Simulation summary

methylated amorphous SiO2 (a model of SiOCH), with 2.8 Si-CH3 and 1.4 OH per nm², bis(2,4-dimethylpentadienyl)ruthenium adsorbed on a full inhibitor layer of acetic acid (bound by AcOH + OH* → C2H3O2* + H2O; 0.7 per nm²), 1.45 nm² cell, gas at 10 Pa | transition-state theory on rev-vdW-DF2//r2SCAN+rVV10 (remark: not checked against measurements; one patch of a glass that a learned potential made; the slab may have a lower form; with estimated vibrations) | log10 of the equilibrium fractional coverage by the intact molecule, ignoring reactions (250 °C): -10.4
clean ruthenium (0001) surface, phenol adsorbed, 1.01 nm² supercell, gas pressure 10 Pa | transition-state theory on rev-vdW-DF2//r2SCAN+rVV10 (remark: this method missed its lab check on desorption) | log10 of the equilibrium fractional coverage by the intact molecule, ignoring reactions (250 °C): 0.0
clean tungsten (110) surface, tetrakis(dimethylamido)hafnium adsorbed on a full inhibitor layer of 1,2-ethanedithiol (bound by ethanedithiol → C2H4* + 2 S* + H2; 2.0 per nm²), 1.48 nm² supercell, gas pressure 10 Pa | transition-state theory on rev-vdW-DF2//r2SCAN+rVV10 (remark: not checked against measurements; the inhibitors move aside, over an unknown barrier; with estimated vibrations) | log10 of the equilibrium fractional coverage by the intact molecule, ignoring reactions (250 °C): -10.6
NH2/NH-terminated amorphous Si3N4 (4.3 NH2/nm², 4.3 NH/nm²), (cyclopentadienyl)trimethoxohafnium adsorbed on a full inhibitor layer of acetylacetone (enol) (bound by Hacac + NH2* → C5H7O2* + NH3; 3.4 per nm²), less one molecule per cell,, 1.16 nm² supercell, gas pressure 10 Pa | transition-state theory on HSE06-D3(BJ)//r2SCAN+rVV10 (remark: not checked against measurements; one patch of a glass that a learned potential made; the slab has a lower form; with estimated vibrations) | log10 of the equilibrium fractional coverage by the intact molecule, ignoring reactions (250 °C): -12.4
clean molybdenum (110) surface, Mo(CO)6 adsorbed on a full inhibitor layer of hexafluoroacetylacetone (enol) (bound by Hhfac → C5HO2F6* + ½ H2; 2.6 per nm²), 1.54 nm² supercell, gas pressure 10 Pa | transition-state theory on optB88-vdW//r2SCAN+rVV10 (remark: not checked against measurements; with estimated vibrations) | log10 of the equilibrium fractional coverage by the intact molecule, ignoring reactions (250 °C): -8.0
amorphous HfO2 with 6.7 OH/nm², tetrakis(dimethylamido)hafnium adsorbed on a full inhibitor layer of bis(dimethylamino)dimethylsilane (bound by SiMe2(NMe2)2 + H* → SiC4H12N* + C2H7N; 1.7 per nm²), 1.19 nm² supercell, gas pressure 10 Pa | transition-state theory on optB88-vdW//r2SCAN+rVV10 (remark: not checked against measurements; one patch of a glass that a learned potential made; with estimated vibrations) | log10 of the equilibrium fractional coverage by the intact molecule, ignoring reactions (250 °C): -4.9
clean cobalt (0001) surface, MoCl5 adsorbed on a full inhibitor layer of aniline (bound by aniline → C6H6N* + ½ H2; 2.0 per nm²), 1.47 nm² supercell, gas pressure 10 Pa | transition-state theory on r2SCAN+rVV10 (remark: not checked against measurements; the inhibitors move aside, over an unknown barrier; with estimated vibrations) | log10 of the equilibrium fractional coverage by the intact molecule, ignoring reactions (400 °C): 0.0
clean copper (111) surface, tetrakis(dimethylamido)hafnium adsorbed on a full inhibitor layer of acetic acid (bound by AcOH → C2H3O2* + ½ H2; 6.7 per nm²), less one molecule per cell,, 1.48 nm² supercell, gas pressure 10 Pa | transition-state theory on rev-vdW-DF2//r2SCAN+rVV10 (remark: not checked against measurements; with estimated vibrations) | log10 of the equilibrium fractional coverage by the intact molecule, ignoring reactions (250 °C): -10.4
bare TiN(100), MoCl5 adsorbed on a full inhibitor layer of pyrrole (bound by pyrrole → C4H4N* + ½ H2; 3.9 per nm²), less one molecule per cell,, 1.78 nm² cell, gas at 10 Pa | transition-state theory on rev-vdW-DF2//r2SCAN+rVV10 (remark: not checked against measurements; with estimated vibrations) | log10 of the equilibrium fractional coverage by the intact molecule, ignoring reactions (400 °C): -0.4
bare Pt(111), HfCl4 adsorbed on a full inhibitor layer of acetylacetone (enol) (bound by Hacac → C5H7O2* + ½ H2; 2.4 per nm²), less one molecule per cell,, 1.67 nm² cell, gas at 10 Pa | transition-state theory on rev-vdW-DF2//r2SCAN+rVV10 (remark: not checked against measurements; with estimated vibrations) | log10 of the equilibrium fractional coverage by the intact molecule, ignoring reactions (250 °C): 0.0
Ge(100)-(2×1), with one H on each dimer atom, PH3 adsorbed, 1.28 nm² cell, gas at 10 Pa | transition-state theory on rev-vdW-DF2//r2SCAN+rVV10 (remark: not checked against measurements) | log10 of the equilibrium fractional coverage by the intact molecule, ignoring reactions (250 °C): -8.7
amorphous Ta2O5 with 4.7 OH per nm², MoO2Cl2 adsorbed on a full inhibitor layer of trimethoxy(propyl)silane (bound by Si(nPr)(OMe)3 + H* → SiC5H13O2* + CH4O; 1.6 per nm²), 1.27 nm² cell, gas at 10 Pa | transition-state theory on optB88-vdW//r2SCAN+rVV10 (remark: not checked against measurements; one patch of a glass that a learned potential made; the slab has a lower form; with estimated vibrations) | log10 of the equilibrium fractional coverage by the intact molecule, ignoring reactions (400 °C): -6.7
amorphous Al2O3 with 7.2 OH/nm², MoCl5 adsorbed on a full inhibitor layer of pyrrole (bound by pyrrole + OH* → C4H4N* + H2O; 2.7 per nm²), less one molecule per cell,, 1.11 nm² supercell, gas pressure 10 Pa | transition-state theory on rev-vdW-DF2//r2SCAN+rVV10 (remark: not checked against measurements; one patch of a glass that a learned potential made; the slab has a lower form; with estimated vibrations) | log10 of the equilibrium fractional coverage by the intact molecule, ignoring reactions (400 °C): -2.6